{"formula": "Ag2CaSrCl6", "sg": "R3", "xc": "MACE-MPA-0 (machine-learned potential)", "G_Hill [GPa]": 6.80, "VRH Young's modulus [GPa]": 19.01, "elastic stiffness c11 [GPa]": 42.58, "elastic stiffness c12 [GPa]": 26.31, "elastic stiffness c13 [GPa]": 25.73, "elastic stiffness c33 [GPa]": 38.68}
{"formula": "ordered Cd0.8Zn0.2Se0.2Te0.8", "sg": "R3m", "xc": "PET-OMat-S (machine-learned potential)", "G_Hill [GPa]": 14.42, "VRH Young's modulus [GPa]": 38.29, "elastic stiffness c11 [GPa]": 59.59, "elastic stiffness c12 [GPa]": 26.86, "elastic stiffness c13 [GPa]": 23.63, "elastic stiffness c33 [GPa]": 65.44}
{"formula": "ordered Sc0.625In0.375N", "sg": "Pmmm", "xc": "PBEsol", "G_Hill [GPa]": 127.7, "VRH Young's modulus [GPa]": 315.5, "Hill-averaged Poisson ratio": 0.236, "longitudinal wave speed c_L in a polycrystal [km/s]": 7.818, "speed of sound (shear waves, polycrystal) [km/s]": 4.598}
{"formula": "Ag1 Cu2 Pt1", "sg": "Cmmm", "xc": "EAM (force field)", "remark": "doubtful: it relaxed to a cell whose proportions differ from the given one's by over 8%", "G_Hill [GPa]": 44.86, "VRH Young's modulus [GPa]": 121.2, "Hill-averaged Poisson ratio": 0.351, "longitudinal wave speed c_L in a polycrystal [km/s]": 3.853, "speed of sound (shear waves, polycrystal) [km/s]": 1.845, "Debye temperature derived from elastic moduli [K]": 259.1}
{"formula": "Cs2ZnSn", "sg": "Cmcm", "xc": "SevenNet-l3i5 (machine-learned potential)", "remark": "doubtful: it relaxed to a cell whose proportions differ from the given one's by over 8%", "G_Hill [GPa]": 4.14, "VRH Young's modulus [GPa]": 10.99, "highest zone-center phonon frequency of the computed cell [cm-1]": 219.1, "Hill-averaged Poisson ratio": 0.328, "longitudinal wave speed c_L in a polycrystal [km/s]": 1.977, "speed of sound (shear waves, polycrystal) [km/s]": 1.001}
{"formula": "MgTa2O6 (magnesium tantalate)", "sg": "C2/m", "xc": "PBEsol", "G_Hill [GPa]": 48.12, "VRH Young's modulus [GPa]": 127.0, "Hill-averaged Poisson ratio": 0.319, "longitudinal wave speed c_L in a polycrystal [km/s]": 5.013, "speed of sound (shear waves, polycrystal) [km/s]": 2.583}
{"formula": "As1 Br2 I3 Sn4", "sg": "C2/m", "xc": "PBEsol", "G_Hill [GPa]": 10.81, "VRH Young's modulus [GPa]": 27.11, "highest zone-center phonon frequency of the computed cell [cm-1]": 156.0, "Sn4AsI5–Sn4AsBr5 mixing energy (C2/m endmembers as reference) [meV atom⁻¹]": 1.158, "Hill-averaged Poisson ratio": 0.254, "longitudinal wave speed c_L in a polycrystal [km/s]": 2.509}
{"formula": "I3 K2 Na1", "sg": "Immm", "xc": "PET-OMat-S (machine-learned potential)", "G_Hill [GPa]": 6.00, "VRH Young's modulus [GPa]": 15.31, "Hill-averaged Poisson ratio": 0.276, "longitudinal wave speed c_L in a polycrystal [km/s]": 2.486, "speed of sound (shear waves, polycrystal) [km/s]": 1.383, "Debye temperature derived from elastic moduli [K]": 131.4}
{"formula": "In3Ga2AlSb6", "sg": "Pmm2", "xc": "PBEsol", "G_Hill [GPa]": 22.93, "VRH Young's modulus [GPa]": 58.86, "Hill-averaged Poisson ratio": 0.283, "empirically predicted hardness H_V [GPa]": 3.463, "longitudinal wave speed c_L in a polycrystal [km/s]": 3.740, "speed of sound (shear waves, polycrystal) [km/s]": 2.057}
{"formula": "Cs2 Pd1 Se2", "sg": "Immm", "xc": "PET-OMAD-S (machine-learned potential)", "G_Hill [GPa]": 12.39, "VRH Young's modulus [GPa]": 32.31, "Hill-averaged Poisson ratio": 0.304, "longitudinal wave speed c_L in a polycrystal [km/s]": 2.788, "speed of sound (shear waves, polycrystal) [km/s]": 1.480, "Debye temperature derived from elastic moduli [K]": 156.5}
{"formula": "As1 C2 Ge1 Zr4", "sg": "P-6m2", "xc": "PBEsol", "G_Hill [GPa]": 98.37, "VRH Young's modulus [GPa]": 245.4, "elastic stiffness c11 [GPa]": 267.8, "elastic stiffness c12 [GPa]": 89.81, "elastic stiffness c13 [GPa]": 116.2, "elastic stiffness c33 [GPa]": 279.0}
{"formula": "Cs2 F5 Mo1", "sg": "P4/mmm", "xc": "PBEsol", "remark": "not the ground state", "G_Hill [GPa]": 11.67, "VRH Young's modulus [GPa]": 29.90, "elastic stiffness c11 [GPa]": 30.61, "elastic stiffness c12 [GPa]": 8.13, "elastic stiffness c13 [GPa]": 11.75, "elastic stiffness c33 [GPa]": 116.8}
{"formula": "Al1 Au1 Ga2 Ge2 Sc3", "sg": "Amm2", "xc": "PET-OMAD-S (machine-learned potential)", "G_Hill [GPa]": 19.07, "VRH Young's modulus [GPa]": 53.54, "Hill-averaged Poisson ratio": 0.404, "longitudinal wave speed c_L in a polycrystal [km/s]": 4.194, "speed of sound (shear waves, polycrystal) [km/s]": 1.683, "Debye temperature derived from elastic moduli [K]": 218.0}
{"formula": "BeZnSn2N4", "sg": "I-4", "xc": "PET-MAD-S 1.6+D3(BJ) (machine-learned potential)", "G_Hill [GPa]": 83.62, "VRH Young's modulus [GPa]": 213.6, "elastic stiffness c11 [GPa]": 216.9, "elastic stiffness c12 [GPa]": 129.4, "elastic stiffness c13 [GPa]": 127.2, "elastic stiffness c33 [GPa]": 239.8}
{"formula": "Cu1 La1 Mg1 P2", "sg": "P3m1", "xc": "PBEsol+D3(BJ)", "G_Hill [GPa]": 49.18, "VRH Young's modulus [GPa]": 125.0, "elastic stiffness c11 [GPa]": 162.9, "elastic stiffness c12 [GPa]": 50.10, "elastic stiffness c13 [GPa]": 60.38}
{"formula": "Ca1 Nb1 O3", "sg": "R3c", "xc": "MACE-MPA-0 (machine-learned potential)", "G_Hill [GPa]": 65.85, "VRH Young's modulus [GPa]": 175.5, "elastic stiffness c11 [GPa]": 281.9, "elastic stiffness c12 [GPa]": 146.6, "elastic stiffness c13 [GPa]": 135.6, "elastic stiffness c33 [GPa]": 200.7}